DFT results

the gas-phase reaction ZrF4(NH2Me) → ZrF4 + MeNH2 was studied in r²SCAN-D4//PBE0-D3(BJ) (remark: not checked against measurements), where its bond dissociation enthalpy at 298 K equals 102.1 kJ/mol.